Q: What does HISS give for an N vacancy near the interface of SiO2 on Si3N4 (4.6 Å into the amorphous Si3N4 from interface 1, at a site bonded to 3 Si) (remark: one site in one model; the same calculation in HSE06 missed its lab check)?
A: The (0/-1) charge transition level above the VBM of amorphous Si$_3$N$_4$ is 3.66 eV.